Compound & System & Method & Remark & Result \\
\hline
pristine am-InGaZnO$_4$ surface & surface Zn atom (bonded to 3 O, and to O of the adsorbate; 1.5 Å below the adsorbate-free surface's top heavy atom) beside intact adsorbed CO2, coverage 0.86 × 10¹⁴ cm⁻² & r2SCAN on r2SCAN+rVV10 geometries & one small patch, and a learned potential made the glass; a bond of the surface opens & Bader charge of Zn (ground state) 1.35 e; Bader charge of Zn (with the core hole, counting its charge) 1.94 e \\
B4 ZnO & complex formed by an Al atom occupying a Zn lattice site and a Mg atom occupying a Zn lattice site, in the q = +1 charge state & r2SCAN & - & Bader charge of Zn (one atom 4.0 Å from the defect's centre) 1.28 e; Bader charge of Zn (mean over 2 atoms 4.6 Å from the defect's centre) 1.28 e \\